{"formula": "ScGaN2", "sg": "R-3m", "case": "+1% uniaxial strain along [0001]", "xc": "PET-OMat-S+D3(BJ) (machine-learned potential)", "strain energy [meV/atom]": 1.152, "uniaxial stress (tension positive) [GPa]": 3.504}
{"formula": "Hf₂S", "sg": "P6₃/mmc", "case": "-0.75% (0001) biaxial strain", "xc": "MACE-MPA-0 (machine-learned potential)", "strain energy [meV/atom]": 2.313, "direction-averaged in-plane stress σip (positive for tension) [GPa]": -2.558}
{"formula": "Ag2TeI4", "sg": "I4/m", "case": "+1.6% biaxial strain in the (100) plane", "xc": "r²SCAN+D3(BJ)-ATM", "strain energy [meV/atom]": 1.822, "direction-averaged in-plane stress σip (positive for tension) [GPa]": 0.497}
{"formula": "ZrCaN₂", "sg": "R-3m", "case": "+0.5% (0001) biaxial strain", "xc": "PET-OMat-S (machine-learned potential)", "strain energy [meV/atom]": 0.832, "direction-averaged in-plane stress σip (positive for tension) [GPa]": 1.973}
{"formula": "In₆NP₄As", "sg": "R3", "case": "-2% (0001) biaxial strain", "xc": "PBEsol", "strain energy [meV/atom]": 8.819, "direction-averaged in-plane stress σip (positive for tension) [GPa]": -3.044}
{"formula": "ordered Cd₀.₂₅Zn₀.₇₅O", "sg": "R3m", "case": "-2.4% (11-20) biaxial strain", "xc": "Hartree-Fock", "strain energy [meV/atom]": 11.19, "direction-averaged in-plane stress σip (positive for tension) [GPa]": -5.549}
{"formula": "Ca4AsSbO", "sg": "I4mm", "case": "-0.8% biaxial strain in the (100) plane", "xc": "r2SCAN", "strain energy [meV/atom]": 1.161, "direction-averaged in-plane stress σip (positive for tension) [GPa]": -0.976}
{"formula": "WSnCu₆Se₄S₄", "sg": "Imm2", "case": "+1.6% (010) biaxial strain", "xc": "PBEsol", "strain energy [meV/atom]": 3.225, "direction-averaged in-plane stress σip (positive for tension) [GPa]": 1.561}
{"formula": "zinc-blende BeS", "case": "under biaxial strain of +2% in the (110) plane, other dimensions fixed", "xc": "PBEsol", "strain energy [meV/atom]": 8.117, "direction-averaged in-plane stress σip (positive for tension) [GPa]": 4.474}
{"formula": "MoWSnS₆", "sg": "Cm", "case": "+1% [010] uniaxial strain", "xc": "r²SCAN+D3(BJ)", "strain energy [meV/atom]": 1.165, "uniaxial stress (tension positive) [GPa]": 1.886}
{"formula": "SnZn₂SiO₆", "sg": "R3", "case": "+3.6% (11-20) biaxial strain", "xc": "r²SCAN+rVV10", "strain energy [meV/atom]": 28.20, "direction-averaged in-plane stress σip (positive for tension) [GPa]": 12.21}
{"formula": "Pt8NiPd", "sg": "P4/m", "case": "+0.8% biaxial strain in the (001) plane", "xc": "EAM (force field)", "strain energy [meV/atom]": 1.369, "direction-averaged in-plane stress σip (positive for tension) [GPa]": 1.850}
{"formula": "ordered In₀.₈Ga₀.₂P", "sg": "I-4", "case": "-4.5% [100] uniaxial strain", "xc": "MACE-MPA-0 (machine-learned potential)", "strain energy [meV/atom]": 10.51, "uniaxial stress (tension positive) [GPa]": -2.856}
{"formula": "Pd₂Ta₃", "sg": "I4/mmm", "case": "-2% (001) biaxial strain", "xc": "r2SCAN", "remark": "doubtful", "strain energy [meV/atom]": 11.58}
{"formula": "B2PAs", "sg": "P-4m2", "case": "+1.5% biaxial strain in the (100) plane", "xc": "optB86b-vdW", "strain energy [meV/atom]": 6.641, "direction-averaged in-plane stress σip (positive for tension) [GPa]": 5.479}
{"formula": "Hg4SSeTe2", "sg": "I-42m", "case": "-2.4% uniaxial strain along [110]", "xc": "r2SCAN", "strain energy [meV/atom]": 2.298, "uniaxial stress (tension positive) [GPa]": -0.979}
{"formula": "CaSr₂BaSe₄", "sg": "Cmmm", "case": "-1.5% (010) biaxial strain", "xc": "PBEsol", "strain energy [meV/atom]": 5.121, "direction-averaged in-plane stress σip (positive for tension) [GPa]": -1.910}
{"formula": "Ga₄BAs₅", "sg": "I-4m2", "case": "-2% [100] uniaxial strain", "xc": "r2SCAN", "strain energy [meV/atom]": 3.733, "uniaxial stress (tension positive) [GPa]": -2.920}
{"formula": "ordered Si₀.₅Ge₀.₅", "sg": "Amm2", "case": "+3% [100]/[001] shear strain", "xc": "r2SCAN", "strain energy [meV/atom]": 4.519, "shear stress σs [GPa]": 2.260}
{"formula": "Mg₂Ti₃", "sg": "R-3m", "case": "-2.4% (0001) biaxial strain", "xc": "MACE-MPA-0 (machine-learned potential)", "strain energy [meV/atom]": 9.834, "direction-averaged in-plane stress σip (positive for tension) [GPa]": -3.687}
{"formula": "CdMg3ZnS2Te3", "sg": "Cm", "case": "-2.4% biaxial strain in the (001) plane, other dimensions held", "xc": "MACE-MPA-0 (machine-learned potential)", "strain energy [meV/atom]": 10.34, "direction-averaged in-plane stress σip (positive for tension) [GPa]": -2.467}
{"formula": "Li₃SbS₄", "sg": "P-43m", "case": "under biaxial strain of +1% in the (001) plane, other dimensions fixed", "xc": "r2SCAN", "strain energy [meV/atom]": 0.923, "direction-averaged in-plane stress σip (positive for tension) [GPa]": 0.666}
{"formula": "ordered Ga₀.₇₅Al₀.₂₅N", "sg": "I-42m", "case": "-4.5% [001] uniaxial strain", "xc": "PBEsol", "strain energy [meV/atom]": 11.09, "uniaxial stress (tension positive) [GPa]": -6.542}
{"formula": "Cs2SeI4", "sg": "I4/mmm", "case": "+2.4% biaxial strain in the (001) plane, other dimensions held", "xc": "r²SCAN+D3(BJ)", "strain energy [meV/atom]": 3.313, "direction-averaged in-plane stress σip (positive for tension) [GPa]": 0.411}